Simulation summary

BiCuMo2O8 (space group P1)
functional: DFT-r2SCAN
optical dielectric constant: 7.38
ionic dielectric constant: 49.2
n: 2.72
double refraction: 0.584
below-bandgap Fresnel reflectance: 0.213
electronic contribution to the polarizability: 25.6 Å³ per formula unit

ramsdellite MnO2 (space group Pnma)
functional: r2SCAN+U and HSE06
optical dielectric constant: 7.11
ionic dielectric constant: 7.71
n: 2.67
double refraction: 0.666
below-bandgap Fresnel reflectance: 0.207
electronic contribution to the polarizability: 4.79 Å³ per formula unit
experimental value: MnO2 (pyrolusite, P42/mnm): refractive index 2.4 (at 589 nm)

monoclinic PtSeS (space group C2/m)
functional: r2SCAN and r2SCAN+rVV10
optical dielectric constant: 13.0
ionic dielectric constant: 0.80
n: 3.61
double refraction: 1.104
below-bandgap Fresnel reflectance: 0.320
electronic contribution to the polarizability: 12.2 Å³ per formula unit

orthorhombic Ba2OS (space group Pmn21)
functional: r2SCAN and r2SCAN+rVV10
optical dielectric constant: 4.27
ionic dielectric constant: 12.8
n: 2.07
double refraction: 0.013
below-bandgap Fresnel reflectance: 0.121
electronic contribution to the polarizability: 13.4 Å³ per formula unit

tetragonal NbSmNaKO5 (space group P4/nmm)
functional: DFT-r2SCAN
optical dielectric constant: 3.37
ionic dielectric constant: 9.73
n: 1.84
double refraction: 0.057
below-bandgap Fresnel reflectance: 0.087
electronic contribution to the polarizability: 14.0 Å³ per formula unit

orthorhombic FeSi2 (space group Cmce)
functional: DFT-r2SCAN
optical dielectric constant: 21.0
ionic dielectric constant: 18.2
n: 4.58
double refraction: 0.122
below-bandgap Fresnel reflectance: 0.412
electronic contribution to the polarizability: 7.61 Å³ per formula unit
experimental value: electronic permittivity 31.4, refractive index 3.991

tetragonal WInMnO6 (space group P42nm)
functional: DFT-HSE06
optical dielectric constant: 5.27
n: 2.30
double refraction: 0.207
below-bandgap Fresnel reflectance: 0.155
electronic contribution to the polarizability: 14.6 Å³ per formula unit

BiNi2BP2O10 (space group P21/m)
functional: DFT-HSE06
optical dielectric constant: 3.45
n: 1.86
double refraction: 0.053
below-bandgap Fresnel reflectance: 0.090
electronic contribution to the polarizability: 18.5 Å³ per formula unit

scheelite SrWO4 (space group I41/a)
functional: DFT-HSE06
optical dielectric constant: 3.23
n: 1.80
double refraction: 0.008
below-bandgap Fresnel reflectance: 0.081
electronic contribution to the polarizability: 8.96 Å³ per formula unit
experimental value: refractive index 1.8719 (at 589 nm, along c)

tetragonal BaNdCuO5B (space group P4bm)
functional: r2SCAN and HSE06
optical dielectric constant: 4.03
ionic dielectric constant: 11.1
n: 2.01
double refraction: 0.139
below-bandgap Fresnel reflectance: 0.112
electronic contribution to the polarizability: 13.7 Å³ per formula unit

monoclinic Nb6FeBa8O24 (space group C2/m)
functional: r2SCAN+U and HSE06
remark: has imaginary modes
optical dielectric constant: 4.50
n: 2.12
double refraction: 0.088
below-bandgap Fresnel reflectance: 0.129
electronic contribution to the polarizability: 71.1 Å³ per formula unit
highest polar LO phonon frequency: 855 cm⁻¹

monoclinic NaGeSbO5 (space group C2/c)
functional: DFT-HSE06
optical dielectric constant: 3.17
n: 1.78
double refraction: 0.050
below-bandgap Fresnel reflectance: 0.079
electronic contribution to the polarizability: 9.89 Å³ per formula unit

perovskite MnTmO3
functional: DFT-HSE06
optical dielectric constant: 4.89
n: 2.21
double refraction: 0.085
below-bandgap Fresnel reflectance: 0.142
electronic contribution to the polarizability: 7.42 Å³ per formula unit

cubic PtTbSb (space group F-43m)
functional: DFT-HSE06
optical dielectric constant: 15.7
n: 3.97
double refraction: 0.000
below-bandgap Fresnel reflectance: 0.357
electronic contribution to the polarizability: 14.2 Å³ per formula unit

Ca3GeO4Cl2 (space group Pnma)
functional: DFT-HSE06
optical dielectric constant: 2.93
n: 1.71
double refraction: 0.010
below-bandgap Fresnel reflectance: 0.069
electronic contribution to the polarizability: 16.1 Å³ per formula unit

monoclinic NiSrF5 (space group C2/c)
functional: r2SCAN+U and HSE06
remark: has imaginary modes
optical dielectric constant: 2.33
ionic dielectric constant: 2.85
n: 1.53
double refraction: 0.037
below-bandgap Fresnel reflectance: 0.044
electronic contribution to the polarizability: 7.80 Å³ per formula unit

Se2O5 (space group P21/c)
functional: DFT-HSE06
optical dielectric constant: 3.22
n: 1.80
double refraction: 0.298
below-bandgap Fresnel reflectance: 0.081
electronic contribution to the polarizability: 10.8 Å³ per formula unit

trigonal ScLiCs2I6 (space group P-3m1)
functional: r2SCAN and r2SCAN+rVV10
optical dielectric constant: 3.84
ionic dielectric constant: 4.56
n: 1.96
double refraction: 0.020
below-bandgap Fresnel reflectance: 0.105
electronic contribution to the polarizability: 46.1 Å³ per formula unit

trigonal GaScCu2O4 (space group P-3m1)
functional: DFT-HSE06
optical dielectric constant: 4.72
n: 2.17
double refraction: 0.202
below-bandgap Fresnel reflectance: 0.137
electronic contribution to the polarizability: 12.5 Å³ per formula unit

rhombohedral IrScSr3O6 (space group R-3c)
functional: DFT-HSE06
optical dielectric constant: 4.19
n: 2.05
double refraction: 0.208
below-bandgap Fresnel reflectance: 0.118
electronic contribution to the polarizability: 18.5 Å³ per formula unit

orthorhombic Cu3CaO4 (space group Cmmm)
functional: r2SCAN and HSE06
optical dielectric constant: 4.64
ionic dielectric constant: 5.86
n: 2.15
double refraction: 0.522
below-bandgap Fresnel reflectance: 0.134
electronic contribution to the polarizability: 12.6 Å³ per formula unit

orthorhombic Mn2DyO5 (space group Pbam)
functional: DFT-HSE06
optical dielectric constant: 5.29
n: 2.30
double refraction: 0.305
below-bandgap Fresnel reflectance: 0.155
electronic contribution to the polarizability: 12.3 Å³ per formula unit

trigonal IrRuSrO6 (space group P312)
functional: r2SCAN and HSE06
optical dielectric constant: 7.05
ionic dielectric constant: 8.31
n: 2.65
double refraction: 1.133
below-bandgap Fresnel reflectance: 0.205
electronic contribution to the polarizability: 19.9 Å³ per formula unit

monoclinic V2FeBaNa2O8 (space group C2/m)
functional: r2SCAN+U and HSE06
remark: has imaginary modes
optical dielectric constant: 3.61
n: 1.90
double refraction: 0.075
below-bandgap Fresnel reflectance: 0.096
electronic contribution to the polarizability: 21.3 Å³ per formula unit
highest polar LO phonon frequency: 951 cm⁻¹